DFT results

Within r²SCAN+rVV10, the etch step (*O)2Si(CH3)2 + HF(g) → (*O)SiF(CH3)2 + *OH (HF breaking the Si-O back bond) on amorphous SiO2 with 4.1 Si-CH3 per nm² (at the Si that starts bonded to O at 1.64, O at 1.65, C at 1.84 and C at 1.85 Å, whose 1.65 Å bond breaks, 1.45 nm² cell) (remark: one patch of a glass that a learned potential made; one site of one small amorphous model; charges from the smooth valence density) is found to have a total Bader charge of the atoms that came from the gas (at the transition state) of -0.11 e.